Computed values

calcium–cesium neutral-atom pair in isolation, lowest-energy electronic solution found, head-on encounter, energy as ECM by scalar-relativistic CCSD(T) (remark: not checked against measurements; less sure, as one determinant describes the pair poorly) → turning-point distance for a collision energy of 10 eV 1.963 Å
an isolated pair of neutral P and La atoms, lowest electronic state found, head-on collision, by centre-of-mass energy by scalar-relativistic MP2 (remark: not checked against measurements) → turning-point distance for a collision energy of 1 eV 1.843 Å, turning-point distance for a collision energy of 30 eV 1.409 Å, turning-point distance for a collision energy of 100 eV 1.121 Å, turning-point distance for a collision energy of 300 eV 0.829 Å, turning-point distance for a collision energy of 1000 eV 0.574 Å
sulfur–tantalum neutral-atom pair in isolation, lowest-energy electronic solution found, head-on encounter, energy as ECM by scalar-relativistic CCSD(T) (remark: not checked against measurements; lacks spin-orbit coupling, which matters here) → turning-point distance for a collision energy of 1 eV 1.647 Å, turning-point distance for a collision energy of 3 eV 1.601 Å, turning-point distance for a collision energy of 10 eV 1.487 Å, turning-point distance for a collision energy of 30 eV 1.309 Å, turning-point distance for a collision energy of 300 eV 0.813 Å
magnesium–osmium neutral-atom pair in isolation, lowest-energy electronic solution found, head-on encounter, energy as ECM by scalar-relativistic ωB97M-V (remark: not checked against measurements; lacks spin-orbit coupling, which matters here) → turning-point distance for a collision energy of 1 eV 2.044 Å, turning-point distance for a collision energy of 3 eV 1.850 Å, turning-point distance for a collision energy of 10 eV 1.573 Å, turning-point distance for a collision energy of 30 eV 1.294 Å, turning-point distance for a collision energy of 100 eV 1.016 Å
hydrogen–selenium neutral-atom pair in isolation, lowest-energy electronic solution found, head-on encounter, energy as ECM by scalar-relativistic r2SCAN (remark: not checked against measurements) → turning-point distance for a collision energy of 1 eV 1.035 Å, turning-point distance for a collision energy of 3 eV 0.977 Å, turning-point distance for a collision energy of 10 eV 0.852 Å, turning-point distance for a collision energy of 30 eV 0.681 Å, turning-point distance for a collision energy of 100 eV 0.462 Å, turning-point distance for a collision energy of 300 eV 0.2948 Å
system of two uncharged Tl atoms in free space, lowest-energy electronic solution found, head-on encounter, energy as ECM by scalar-relativistic MP2 (remark: not checked against measurements; lacks spin-orbit coupling, which matters here) → turning-point distance for a collision energy of 1 eV 2.205 Å, turning-point distance for a collision energy of 3 eV 2.069 Å, turning-point distance for a collision energy of 10 eV 1.851 Å, turning-point distance for a collision energy of 30 eV 1.612 Å, turning-point distance for a collision energy of 100 eV 1.336 Å
an isolated pair of neutral V and Ir atoms, lowest electronic state found, head-on collision, by centre-of-mass energy by scalar-relativistic Hartree-Fock (remark: not checked against measurements; lacks spin-orbit coupling, which matters here) → turning-point distance for a collision energy of 10 eV 1.544 Å, turning-point distance for a collision energy of 30 eV 1.309 Å, turning-point distance for a collision energy of 100 eV 1.066 Å
an isolated pair of neutral Cu and Y atoms, lowest electronic state found, head-on collision, by centre-of-mass energy by scalar-relativistic CCSD(T) (remark: not checked against measurements) → turning-point distance for a collision energy of 1 eV 1.892 Å, turning-point distance for a collision energy of 1000 eV 0.603 Å, turning-point distance for a collision energy of 3000 eV 0.4202 Å
copper–tantalum neutral-atom pair in isolation, lowest-energy electronic solution found, head-on encounter, energy as ECM by scalar-relativistic MP2 (remark: not checked against measurements) → turning-point distance for a collision energy of 300 eV 0.855 Å
lanthanum–tungsten neutral-atom pair in isolation, lowest-energy electronic solution found, head-on encounter, energy as ECM by scalar-relativistic CCSD(T) (remark: not checked against measurements) → turning-point distance for a collision energy of 1000 eV 0.759 Å
titanium–mercury neutral-atom pair in isolation, lowest-energy electronic solution found, head-on encounter, energy as ECM by scalar-relativistic MP2 (remark: not checked against measurements) → turning-point distance for a collision energy of 1 eV 2.358 Å, turning-point distance for a collision energy of 3 eV 2.051 Å, turning-point distance for a collision energy of 10 eV 1.728 Å, turning-point distance for a collision energy of 30 eV 1.430 Å, turning-point distance for a collision energy of 100 eV 1.125 Å
lithium–nitrogen neutral-atom pair in isolation, lowest-energy electronic solution found, head-on encounter, energy as ECM by scalar-relativistic ωB97M-V (remark: not checked against measurements) → turning-point distance for a collision energy of 1000 eV 0.1459 Å, turning-point distance for a collision energy of 3000 eV 0.0683 Å